crystal & space group & case & method & remark & result \\
\hline
hydroxylated monoclinic HfO2(-111), with 2.3 terminal OH and 2.3 bridging OH per nm² & - & surface Hf atom (bonded to 6 O, and to N of the adsorbate; 1.5 Å below the adsorbate-free surface's top heavy atom) beside intact adsorbed SiH(NMe2)3, coverage 0.76 per nm² & PBEsol ΔSCF on r2SCAN+rVV10 geometries & its lab check passed, but had no case like this; its calibration, in a metal, may not carry over; less sure for a transition metal in a compound & EB(Hf 4f7/2) (adsorbate-free surface E_vac = 0, calibrated to one experimental line) 21.14 eV \\
the sublimation Zn2(C10H24N3O)2(Et)2(s) → Zn2(C10H24N3O)2(Et)2(g) (C10H24N3O has SMILES CN(C)CC([O-])(CN(C)C)CN(C)C) & - & molecular crystal, space group P-1, 1 formula unit per primitive cell & PBE0-D4//rev-vdW-DF2 & the same calculation in rev-vdW-DF2 missed its lab check on differences between like compounds & static-lattice sublimation energy 140.4 kJ/mol; Δ_subH at 298 K 137.4 kJ/mol; D4 London dispersion contribution to the sublimation energy (no vibrations) 161.9 kJ/mol \\
amorphous Al2O3 surface at a coverage of 7.2 OH per nm² & - & surface O atom (bonded to 2 H and Al; 0.1 Å below the adsorbate-free surface's top heavy atom) beside intact adsorbed MoF6, coverage 0.90 per nm² & r2SCAN ΔSCF on r2SCAN+rVV10 geometries & its lab check passed, but had no case like this; one small patch, and a learned potential made the glass; the surface is metastable, as it has a lower form; includes a rearrangement of the slab; at best metastable, as a reacted form is lower; a bond of the surface opens & EB(O 1s) (adsorbate-free surface E_vac = 0, calibrated to one experimental line) 540.59 eV; O 1s binding energy shift relative to the substrate peak 4.55 eV; initial-state O 1s chemical shift referenced to the substrate signal 2.76 eV; final-state contribution to the O 1s core-level shift relative to the substrate peak 1.79 eV \\
wurtzite AlN & P63mc & Na migration by the interstitial mechanism, path: the lowest for long-range travel within one plane, charge +1 & DFT (r2SCAN) & depends on the cell's size; not checked against measurements & activation energy for migration under hydrostatic strain, volume change -1.5% 1.527 eV; activation energy for migration under hydrostatic strain, volume change +1.5% 1.359 eV; migration energy at -2% biaxial strain in the (001) plane 1.219 eV; migration energy at +2% biaxial strain in the (001) plane 1.628 eV; diffusion barrier for the most favourable orientation under uniaxial [100] loading, strain -1% 1.400 eV; diffusion barrier for the most favourable orientation under uniaxial [100] loading, strain +1% 1.477 eV \\
step in which adsorbed N2H4 and adsorbed Cl react to give adsorbed NH2NH and adsorbed HCl on Ni(111) & - & - & optB88-vdW//rev-vdW-DF2 & the same calculation in rev-vdW-DF2 missed its lab check; probably too high; only an estimate, as no saddle converged & reaction barrier referenced to the separately adsorbed reactants 1.36 eV \\
an isolated pair of neutral Tc and Te atoms & - & lowest electronic state found, positive if the Te end is positive & scalar-relativistic r2SCAN & - & dipole moment function μ(R) at R = 0.35 Å -2.77 D; dipole moment function μ(R) at R = 0.4 Å -3.08 D; dipole moment function μ(R) at R = 0.45 Å -2.95 D; dipole moment function μ(R) at R = 0.5 Å -3.94 D; dipole moment function μ(R) at R = 0.6 Å -0.14 D; dipole moment function μ(R) at R = 0.7 Å 1.81 D \\
gaseous Sn(SH)4 & - & name: tetrakis(sulfanyl)tin & ωB97M-V//ωB97X-D3(BJ) & - & energy of the relaxed cation relative to the cation at the neutral geometry -0.78 eV; change in anion energy upon geometry optimization from the neutral structure -1.19 eV \\
α-PbO2-type TiO2 with 1 Be for Ti and 2 Ta for Ti in 8 formula units & - & lowest arrangement found, stress-free & r2SCAN+rVV10 & this method missed its lab check; the rutile cell is partly reconstructed; the α-PbO2-type cell is partly reconstructed; these methods wrongly put other TiO2 phases below rutile; the α-PbO2-type cell's phonons weren't tested & energy with the rutile phase taken as zero 1.3 meV per formula unit \\
low-density non-crystalline InGaZnO4 (mass density 5.53 g/cm³) & - & O atom (bonded to 3 In and 1 Zn; 3.71 Å from the defect) at interstitial H (charge -1; as H on metal; nearest metals In at 1.8 Å, In at 2.1 Å, Zn at 2.9 Å, In at 3.4 Å and In at 3.5 Å) & HSE06 on r2SCAN geometries & such values missed their lab check; a learned potential made the glass; usually not the lowest form at this charge & ¹⁷O C_Q 2.91 MHz \\
amorphous SiO2 with 4.1 OH per nm² & - & tris(acetylacetonato)ruthenium adsorbed on a full inhibitor layer of bis(dimethylamino)dimethylsilane (bound by SiMe2(NMe2)2 + H* → SiC4H12N* + C2H7N; 2.1 per nm²), 1.45 nm² cell, gas at 10 Pa & transition-state theory on optB88-vdW//r2SCAN+rVV10 & not checked against measurements; crowded by its periodic images; one patch of a glass that a learned potential made; the slab has a lower form; with estimated vibrations & log10(θ) at adsorption-desorption equilibrium for the intact molecule, 250 °C, reactions ignored -4.6 \\
zinc-blende SiC & - & vanadium substitutional on C, charge +3, V relaxed off the site, like an interstitial beside a vacancy & DFT (r2SCAN) & - & on-site IFC of V (softest axis) 25.6 eV/Å²; intermediate principal value of the onsite force-constant tensor Φii of the vanadium atom 31.5 eV/Å²; on-site force constant of V along the stiffest direction 31.5 eV/Å² \\
hydroxylated monoclinic ZrO2(-111) with 4.5 bridging OH nm⁻² & - & H2 adsorbed on a full inhibitor layer of 3-hexyne (bound by hexyne + H* → C6H11*; 3.0 per nm²), 1.33 nm² cell, gas at 10 Pa & transition-state theory on optB88-vdW//r2SCAN+rVV10 & r2SCAN+rVV10 missed its lab check on layers' densities and losses & log10(θ) at adsorption-desorption equilibrium for the intact molecule, 250 °C, reactions ignored -9.7 \\